Calculations on the defect chalcopyrite cadmium indium telluride(103) surface (I-4, #82) with r2SCAN+rVV10 yield an E_surf of 0.5 J m⁻².